DFT results

TaNbN2 (P-6m2) | r2SCAN meta-GGA | magnetic moment per atom: 0.00 μB/atom